[rev-vdW-DF2] Al(N(CH3)2)2(iPr-amd) adsorbed on Al/Co-terminated CoAl(110), iPr-amd: N,N'-diisopropylacetamidinate: shortest bond from adsorbate Al to surface Co = 2.69 Å, shortest bond from adsorbate Al to surface Al = 3.05 Å, shortest bond from adsorbate N to surface Al = 2.04 Å, Al-C bond length within the adsorbate = 2.46 Å, longest C-C bond length within the adsorbate = 1.54 Å, longest Al-N bond length within the adsorbate = 2.12 Å
[rev-vdW-DF2] AlH3Cl adsorbed on Co(0001): shortest bond from adsorbate Al to surface Co = 2.38 Å, shortest bond from adsorbate H to surface Co = 1.55 Å, Al-Cl bond length within the adsorbate = 2.10 Å, longest Al-H bond length within the adsorbate = 1.93 Å